Calculated properties

DFT (r2SCAN) predicts that Zn solute at the Rh Σ5(210)[001] STGB (fcc) (Rh-site substitution, solute areal density 6.19 nm⁻²) has a shortest Zn-Rh distance of 2.37 Å, a Bader charge of the Zn solute of 0.43 e and an expansion normal to the boundary, relative to the clean one of -0.11 Å.